First-principles data

With r2SCAN+rVV10, we obtain for CrMnAsF (P2/m, #10) a formation energy of -1.23 eV per atom.
Calculations on CaFeIn3O4 (R-3m, #166) with r2SCAN yield a formation energy of -1.60 eV per atom.
With r2SCAN+rVV10, we obtain for CoIr2S5 (P-1, #2) a formation energy of -0.44 eV per atom.
Calculations on SrZnNiO3 (P2_1/m, #11) with r2SCAN+U yield a formation energy of -1.94 eV per atom.
Calculations on MnFe3In3GaO12 (P6_3/mmc, #194) with r2SCAN+U yield a formation energy of -1.85 eV per atom.
Calculations on MgZnBe4N4 (P-3m1) with r2SCAN yield a formation energy of -0.97 eV per atom.
Calculations on SrCuGaP2 (P2_1/c, #14) with r2SCAN yield a formation energy of -0.74 eV per atom.
Calculations on GeMoO5 (P4/n, #85) with r2SCAN yield a formation energy of -1.91 eV per atom.
With r2SCAN+rVV10, we obtain for Zr2Se5 (Pmmn, #59) a formation energy of -1.30 eV per atom.
Calculations on FeO(OH)·H2O (P1, #1) with r2SCAN+U+rVV10 yield a formation energy of -1.21 eV per atom. When Fe(OH)3 (amorphous) is measured, the formation enthalpy is -196.7 kcal/mol (298 K).
With r2SCAN, we obtain for Zr3Ti2Mn3 (R3m, #160) a formation energy of -0.07 eV per atom.
With r2SCAN, we obtain for Mn3Cu4Si (R-3m, #166) a formation energy of -0.03 eV per atom.
Calculations on ScCr3Te6 (P-31c) with r2SCAN+rVV10 yield a formation energy of -0.67 eV per atom.
Calculations on BPF6 (Pmmn, #59) with r2SCAN+rVV10 yield a formation energy of -2.68 eV per atom.
Calculations on Co7Ni (Fm-3m, #225) with r2SCAN yield a formation energy of 0.01 eV per atom.
Calculations on Ba2C3 (C2/m) with r2SCAN yield a formation energy of -0.14 eV per atom.